Calculated properties

HSE06 predicts that a N-on-O substitution (NO) (next to 1 Ti) in tetragonal Pb2ZrTiO6 (lead zirconium titanium oxide) (P4mm, no. 99) (16.7% N doping) has a calculated largest energy gap near the Fermi level of 1.519 eV, a calculated ε(lowest unoccupied) − ε(highest occupied) of 0.000 eV, a net spin magnetization integrated over the cell of 1 Bohr magnetons and a largest atomic spin magnetic moment of 0.611 Bohr magnetons.